Computed values

* La2Cu2In (P4/mbm), (100) surface, ending in half a plane of In over Cu: r²SCAN work function 3.71 eV
* Pd6Te (palladium telluride) (R-3m), (0001) surface, top layer Te, then Pd: r²SCAN work function 4.55 eV
* Ni31Si12 (nickel silicide) (P321), (10-11) surface, top layer Ni (out of NiSi), then Si: r²SCAN work function 4.81 eV
* A15 GeMo3, (110) surface, top layer Mo, then Mo and Mo: r²SCAN work function 3.85 eV
* AgCu3F6 (silver copper fluoride) (C2/m), (201) surface, top layer 3 F, then AgCu3: r²SCAN work function 4.64 eV
* Sc-Zr-In compound ScZrIn2 (P4/mmm), (100) surface, top layer ScZr, then 2 In: r²SCAN work function 3.33 eV
* ScHf3N4 (Pm-3m), (210) surface, ending in ScHfN2 over Hf2N2: r²SCAN work function 2.40 eV
* Y2Ir5B4 (yttrium iridium boride) (Fmmm), (001) surface, top layer 3 Ir, then YB2: r²SCAN work function 4.85 eV
* La3Ni3Si7 (lanthanum nickel silicide) (Amm2), (100) surface, top layer LaNi2Si4, then La2NiSi3: r²SCAN work function 4.38 eV
* EuPtAs (europium platinum arsenide) (I4_1md), (101) surface, top layer Eu, then Pt: r²SCAN work function 2.94 eV
* Ba-Sr-Pd compound Ba7SrPd3 (Cm), (11-1) surface, top layer Sr, then Ba: r2SCAN+rVV10 work function 2.46 eV
* La-Pt-In compound LaPtIn (P-62m), (0001) surface, top layer La3Pt, then Pt2In3: r²SCAN work function 2.64 eV
* La-Au-Bi compound La3Au3Bi4 (I-43d), (110) surface, top layer 2 Bi, then LaAu: r2SCAN+rVV10 work function 4.47 eV
* Hf-Au-Zn compound HfAu4Zn (C2/m), (001) surface, top layer a half-occupied layer of Zn, then Au: r²SCAN work function 4.22 eV
* Li-Sn compound Li13Sn5 (P-3m1), (10-10) surface, top layer Li5Sn, then Li4Sn2: r²SCAN work function 3.33 eV
* Gd4B3C4 (P2/m), (001) surface, ending in C over Gd: r²SCAN work function 3.32 eV
* PrRh3C (praseodymium rhodium carbide) (Pm-3m), (100) surface, top layer Rh2C, then PrRh: r²SCAN work function 5.24 eV
* orthorhombic NiSiTi, (001) surface, top layer Ni, then Si: r²SCAN work function 4.44 eV
* Sr2NiO4 (strontium nickel oxide) (Fd-3m), (210) surface, top layer O, then Sr2O2: r²SCAN work function 3.95 eV
* Er-Mg-Pd compound ErMgPd (P-62m), (0001) surface, top layer Mg3Pd2, then Er3Pd: r²SCAN work function 3.48 eV
* La-Bi compound La4Bi3 (I-43d), (110) surface, top layer La, then Bi: r2SCAN+rVV10 work function 2.98 eV
* C40 NbSi2 (P6_222), (10-10) surface, top layer 2 Si, then Si: r²SCAN work function 4.41 eV [experiment: NbSi2 (P6222): work function = 4.2 eV]
* Tm-Co-Sn compound TmCoSn (Pnma), (100) surface, top layer Tm, then Co: r²SCAN work function 2.68 eV
* TmRhGe (thulium rhodium germanide) (Pnma), (001) surface, top layer Tm, then Ge: r²SCAN work function 2.87 eV